Calculated properties

At the rev-vdW-DF2 level, HCO adsorbed on Ni(111) shows a shortest C–Ni bond length between adsorbate and surface of 1.95 Å, a shortest O–Ni bond length between adsorbate and surface of 1.94 Å, a r(C–H) within the adsorbate of 1.11 Å and a r(C–O) within the adsorbate of 1.28 Å.